First-principles data

diffusion of As along the Σ11 (113)[1-10] symmetric tilt GB in fcc Ir was studied in RPBE (remark: the same calculation in r2SCAN missed its lab check; may depend on the cell's width), where its As_Ir–V_Ir pair migration barrier along [33-2] equals 2.33 eV.